Calculated properties

r²SCAN+U predicts that MgMnCm2O6 (space group P21/c) has a density of states effective mass for electrons of 11 m0, an effective density of states in the conduction band at 300 K of 8.6e+20 per cm³, a separation between the lowest conduction band and the next one of the same spin of 0.00 eV, a hole mass of 19 m0, a density-of-states mass m$_{d}$* for holes of 16 m0 and an effective density of states in the valence band at 300 K of 1.6e+21 per cm³.
r2SCAN predicts that HfTa$_{4}$B$_{6}$ (space group Cmmm) has a N(E$_{F}$) of 0.15 per eV per atom.